First-principles data

SiO2/Si0.75Ge0.25(110) interface with the Si0.75Ge0.25 strained to Si, Si dangling bond (backed by three Si, a centre of the Pb family) near the interface, 0.9 Å into the Si0.75Ge0.25 from interface 1, total charge 0, reaction: Si• + H2S → Si-SH + H; LC-ωPBE (remark: one path at one site in one model; the bonds that change differ from those named; the released atom ends up bonded, not free; not checked against measurements); apparent activation energy relative to the separated neutral dangling bond and gas-phase H2S: 1.50 eV